DFT results

K2AuAgO4 (Amm2), (010) surface, 4.3 Å film by HSE06 -> calculated VBM–CBM gap 2.53 eV
NbWSi2C4 (P3m1), N substitutional on C (next to 1 Si and 3 W), 1/16 substitution by PBEsol -> substitution energy E_sub -1.75 eV
ScPd4ZnGa2 (Immm) by r2SCAN -> volume 15.1 Å³/atom
PdAuSn6Sb2 (100) surface (C2), 17.4 Å thick film by LDA (remark: doubtful: the cells may differ in a second way, such as a distortion that only some of them made, so their differences needn't come from the stated change) -> vacuum work function 4.54 eV
Rh2PtIn (100) surface (I4/mmm), 4.0 Å thick film by HSE06 -> vacuum work function 4.77 eV
LiTlHgTe2 (C2/m) by PBEsol -> volume 29.7 Å³/atom
CaLa2Cu3 (P4/mmm), Hf substitutional on La, 1/8 substitution by rev-vdW-DF2 -> density of states N(E) averaged over approximately E_F ± 0.4 eV 0.845 states/eV per atom
BaZn2Si2 (100) surface (I4/mmm), 8.9 Å thick film by r2SCAN -> vacuum work function 3.12 eV